We ran LAK on r2SCAN geometries on an In atom (bonded to 6 O at 2.14 to 2.33 Å) in amorphous indium gallium zinc oxide with an atomic ratio of In:Ga:Zn = 2:1:1 (defect-free, quenched sample 8) (remark: such values missed their lab check, which had only other elements; a learned potential made the glass) and found that its ¹¹⁵In nuclear quadrupole coupling constant (C_Q) is 209 MHz.

When an In atom (bonded to 5 O; 3.08 Å from the defect) (the higher in coupling of 2 such) at an O vacancy with one H 3.6 Å away (charge -1; as H on metal; the missing O was bonded to 1 In, 2 Ga and 1 Zn; the metals nearest to the vacant site are Ga at 1.3 Å, In at 1.7 Å, Zn at 2.7 Å, Ga at 3.1 Å and Zn at 3.3 Å) in amorphous indium gallium zinc oxide with an atomic ratio of In:Ga:Zn = 2:1:3 is calculated with DFT-r2SCAN (remark: such values missed their lab check, which had only other elements; a learned potential made the glass; metals trap two of the electrons, and in HSE06 such forms are almost never as stable as charge +1), the ¹¹⁵In nuclear quadrupole coupling constant (C_Q) is 186 MHz and the ηQ is 0.84.

When an In atom (bonded to 5 O; 3.35 Å from the defect) at interstitial H (charge +1; as a hydroxyl; nearest metals In at 2.5 Å, In at 2.7 Å, In at 2.9 Å, In at 3.2 Å and In at 3.3 Å) in amorphous indium-gallium oxide (3:1 In:Ga) is calculated with HSE06 on r2SCAN geometries (remark: such values missed their lab check, which had only other elements; a learned potential made the glass), the ¹¹⁵In nuclear quadrupole coupling constant (C_Q) is 225 MHz.

When an In atom (bonded to 5 O; 3.16 Å from the defect) at interstitial H (charge -1; as H on metal; nearest metals In at 1.8 Å, In at 2.1 Å, In at 2.8 Å, In at 3.1 Å and In at 3.2 Å) in amorphous indium-zinc oxide (5:1 In:Zn) is calculated with DFT-r2SCAN (remark: such values missed their lab check, which had only other elements; a learned potential made the glass; usually not the lowest form at this charge; the sign means little, as η is near 1), the ¹¹⁵In nuclear quadrupole coupling constant (C_Q) is 151 MHz and the ηQ is 0.91.

We ran HSE06 on r2SCAN geometries on an In atom (bonded to 5 O; 3.12 Å from the defect) at interstitial H (charge -1; as a hydroxyl; nearest metals Zn at 2.5 Å, Zn at 2.5 Å, In at 2.7 Å, In at 2.9 Å and Zn at 3.0 Å) in amorphous indium-zinc oxide (1:2 In:Zn) (remark: such values missed their lab check, which had only other elements; a learned potential made the glass; it may ionize in a larger cell; metals trap two of the electrons, and in HSE06 such forms are almost never as stable as charge +1; includes a lasting rearrangement of the glass) and found that its ¹¹⁵In nuclear quadrupole coupling constant (C_Q) is -118 MHz.

When an In atom (bonded to 6 O at 2.16 to 2.31 Å) in amorphous In-Ga oxide (In:Ga = 2:1) (defect-free, quenched sample 8) is calculated with LAK on r2SCAN geometries (remark: such values missed their lab check, which had only other elements; a learned potential made the glass), the ¹¹⁵In nuclear quadrupole coupling constant (C_Q) is 212 MHz.

When an In atom (bonded to 6 O; 3.66 Å from the defect) at interstitial H (charge -1; as a hydroxyl; nearest metals Ga at 2.4 Å, In at 2.6 Å, Ga at 2.7 Å, Ga at 2.9 Å and Ga at 2.9 Å) in amorphous indium-gallium oxide (1:5 In:Ga) is calculated with LAK on r2SCAN geometries (remark: such values missed their lab check, which had only other elements; a learned potential made the glass; metals trap two of the electrons, and in HSE06 such forms are almost never as stable as charge +1; the sign means little, as η is near 1), the ¹¹⁵In nuclear quadrupole coupling constant (C_Q) is -227 MHz.

We ran DFT-r2SCAN on an In atom (neighbours O at 2.07, 2.07, 2.08, 2.13 and 2.23 Å; nearest metal Zn at 3.25 Å; 2.8 Å from the defect) at interstitial H (charge +1; as a hydroxyl; nearest metals Zn at 2.3 Å, In at 2.6 Å, In at 2.7 Å, In at 2.8 Å and In at 3.0 Å) in amorphous indium-zinc oxide (2:1 In:Zn) (remark: such values missed their lab check, which had only other elements; a learned potential made the glass; the sign means little, as η is near 1) and found that its ¹¹⁵In nuclear quadrupole coupling constant (C_Q) is -193 MHz and its ηQ is 0.97.

When an In atom (bonded to 5 O and 2 H; to 6 O without the defect; 1.94 Å from the defect) at an O vacancy holding two H (charge 0; as two H on metals; the missing O was bonded to 3 In and 1 Zn; nearest metals In at 2.1 Å, In at 2.1 Å, Zn at 2.3 Å, In at 2.5 Å and Zn at 2.9 Å) in amorphous indium gallium zinc oxide with an atomic ratio of In:Ga:Zn = 3:1:1 is calculated with HSE06 on r2SCAN geometries (remark: such values missed their lab check, which had only other elements; a learned potential made the glass), the ¹¹⁵In nuclear quadrupole coupling constant (C_Q) is -110 MHz.

We ran HSE06 on r2SCAN geometries on an In atom (with a share of the trapped electrons; neighbours O at 2.15, 2.15, 2.16 and 2.32 Å; nearest metal Ga at 2.96 Å; 1.74 Å from the defect) at an O vacancy (charge 0; the missing O was bonded to 3 In and 1 Ga; nearest metals In at 1.7 Å, Ga at 1.8 Å, In at 2.2 Å, In at 2.6 Å and Ga at 3.0 Å) in amorphous In-Ga oxide (In:Ga = 1:1) (remark: such values missed their lab check, which had only other elements; a learned potential made the glass) and found that its ¹¹⁵In nuclear quadrupole coupling constant (C_Q) is 161 MHz and its ηQ is 0.52.

We ran HSE06 on r2SCAN geometries on an In atom (bonded to 5 O and 1 H; to 6 O without the defect; 2.02 Å from the defect) at an O vacancy holding one H (charge -1; as H on metal; the missing O was bonded to 4 In; nearest metals In at 1.9 Å, In at 2.2 Å, In at 2.4 Å, In at 2.4 Å and In at 3.4 Å) in amorphous In2O3 (remark: such values missed their lab check, which had only other elements; a learned potential made the glass; it may ionize in a larger cell; metals trap two of the electrons, and in HSE06 such forms are almost never as stable as charge +1; includes a lasting rearrangement of the glass) and found that its ¹¹⁵In nuclear quadrupole coupling constant (C_Q) is -290 MHz.

We ran DFT-r2SCAN on an In atom (bonded to 6 O; 2.77 Å from the defect) at an O vacancy with one H 4.2 Å away (charge -1; as H on metal; the missing O was bonded to 2 In and 2 Ga; the metals nearest to the vacant site are In at 1.6 Å, Zn at 1.8 Å, Ga at 1.9 Å, Ga at 3.1 Å and Ga at 3.6 Å) in amorphous In-Ga-Zn oxide (In:Ga:Zn = 2:3:1) (remark: such values missed their lab check, which had only other elements; a learned potential made the glass; it may ionize in a larger cell; metals trap two of the electrons, and in HSE06 such forms are almost never as stable as charge +1) and found that its ¹¹⁵In nuclear quadrupole coupling constant (C_Q) is 181 MHz and its ηQ is 0.29.

We ran r2SCAN with semicore states on an In atom (bonded to 6 O at 2.07 to 2.49 Å) in amorphous indium gallium zinc oxide with an atomic ratio of In:Ga:Zn = 4:1:1 (defect-free, quenched sample 7) (remark: such values missed their lab check, which had only other elements; a learned potential made the glass) and found that its ¹¹⁵In nuclear quadrupole coupling constant (C_Q) is 234 MHz.

When an In atom (bonded to 5 O; 3.45 Å from the defect) at an O vacancy (charge +2; the missing O was bonded to 2 In and 1 Ga; nearest metals Ga at 2.1 Å, In at 2.4 Å, In at 2.4 Å, Zn at 2.9 Å and In at 3.5 Å) in amorphous In-Ga-Zn oxide (In:Ga:Zn = 10:1:1) is calculated with DFT-r2SCAN (remark: such values missed their lab check, which had only other elements; a learned potential made the glass; the sign means little, as η is near 1), the ¹¹⁵In nuclear quadrupole coupling constant (C_Q) is -163 MHz and the ηQ is 0.99.

We ran LAK on r2SCAN geometries on an In atom (with a share of the trapped electrons; neighbours O at 2.12, 2.20, 2.21 and 2.34 Å; nearest metal Ga at 2.69 Å; 4.77 Å from the defect) at interstitial H (charge -1; as a hydroxyl; nearest metals Ga at 2.3 Å, In at 2.5 Å, Ga at 2.5 Å, In at 2.6 Å and In at 2.9 Å) in amorphous indium gallium zinc oxide with an atomic ratio of In:Ga:Zn = 3:2:1 (remark: such values missed their lab check, which had only other elements; a learned potential made the glass; metals trap two of the electrons, and in HSE06 such forms are almost never as stable as charge +1; includes a lasting rearrangement of the glass; the sign means little, as η is near 1) and found that its ¹¹⁵In nuclear quadrupole coupling constant (C_Q) is 201 MHz and its ηQ is 0.95.

When an In atom (with a share of the trapped electrons; neighbours O at 2.17, 2.18, 2.23 and 2.28 Å; nearest metal In at 2.90 Å; 1.86 Å from the defect) at an O vacancy holding one H (charge -1; as H on metal; the missing O was bonded to 2 In and 1 Zn; nearest metals In at 1.8 Å, In at 1.9 Å, Zn at 2.2 Å, Ga at 2.8 Å and Ga at 3.0 Å) in InGaZnO₄ in the amorphous phase is calculated with LAK on r2SCAN geometries (remark: such values missed their lab check, which had only other elements; a learned potential made the glass; the structure isn't a minimum in HSE06; it may ionize in a larger cell; metals trap two of the electrons, and in HSE06 such forms are almost never as stable as charge +1), the ¹¹⁵In nuclear quadrupole coupling constant (C_Q) is 310 MHz and the ηQ is 0.53.

We ran LAK on r2SCAN geometries on an In atom (bonded to 5 O at 2.07 to 2.33 Å) in amorphous indium gallium zinc oxide with an atomic ratio of In:Ga:Zn = 5:1:6 (defect-free, quenched sample 5) (remark: such values missed their lab check, which had only other elements; a learned potential made the glass) and found that its ¹¹⁵In nuclear quadrupole coupling constant (C_Q) is -170 MHz.

We ran r2SCAN with semicore states on an In atom (bonded to 5 O at 2.06 to 2.21 Å) in amorphous indium-gallium oxide (1:2 In:Ga) (defect-free, quenched sample 3) (remark: such values missed their lab check, which had only other elements; a learned potential made the glass) and found that its ¹¹⁵In nuclear quadrupole coupling constant (C_Q) is -135 MHz.

When an In atom (bonded to 6 O; 3.83 Å from the defect) at an O vacancy (charge +2; the missing O was bonded to 1 Ga and 2 Zn; nearest metals Zn at 2.3 Å, Zn at 2.4 Å, Ga at 2.5 Å, Zn at 2.9 Å and Ga at 3.0 Å) in amorphous indium gallium zinc oxide with an atomic ratio of In:Ga:Zn = 1:3:6 is calculated with DFT-r2SCAN (remark: such values missed their lab check, which had only other elements; a learned potential made the glass), the ¹¹⁵In nuclear quadrupole coupling constant (C_Q) is -235 MHz and the ηQ is 0.88.

When an In atom (neighbours O at 2.11, 2.15, 2.26 and 2.28 Å; H at 1.76 Å; nearest metal Zn at 3.00 Å; 1.76 Å from the defect) at an O vacancy with one H 4.2 Å away (charge +1; as H on metal; the missing O was bonded to 3 In and 1 Zn; the metals nearest to the vacant site are In at 2.0 Å, In at 2.3 Å, In at 2.5 Å, Zn at 2.6 Å and Zn at 2.6 Å) in amorphous In-Zn oxide (In:Zn = 1:1) is calculated with DFT-r2SCAN (remark: such values missed their lab check, which had only other elements; a learned potential made the glass), the ¹¹⁵In nuclear quadrupole coupling constant (C_Q) is -259 MHz and the ηQ is 0.51.

When an In atom (neighbours O at 2.06, 2.12, 2.18, 2.31 and 2.63 Å; H at 1.76 Å; nearest metal Ga at 3.12 Å; 1.76 Å from the defect) at an O vacancy with two H 2.2 and 4.7 Å away (charge +2; as one H on metal and a hydroxyl; the missing O was bonded to 2 In, 1 Ga and 1 Zn; the metals nearest to the vacant site are Zn at 2.0 Å, Ga at 2.1 Å, In at 2.5 Å, In at 2.9 Å and Ga at 3.2 Å) in amorphous indium gallium zinc oxide with an atomic ratio of In:Ga:Zn = 1:2:1 is calculated with DFT-r2SCAN (remark: such values missed their lab check, which had only other elements; a learned potential made the glass), the ¹¹⁵In nuclear quadrupole coupling constant (C_Q) is -346 MHz and the ηQ is 0.48.

We ran LAK on r2SCAN geometries on an In atom (bonded to 4 O; to 5 O without the defect; 2.60 Å from the defect) at an O vacancy (charge +2; the missing O was bonded to 2 In, 1 Ga and 1 Zn; nearest metals Zn at 2.0 Å, Ga at 2.5 Å, In at 2.6 Å, In at 2.7 Å and Ga at 2.8 Å) in amorphous In-Ga-Zn oxide (In:Ga:Zn = 2:1:2) (remark: such values missed their lab check, which had only other elements; a learned potential made the glass) and found that its ¹¹⁵In nuclear quadrupole coupling constant (C_Q) is 211 MHz.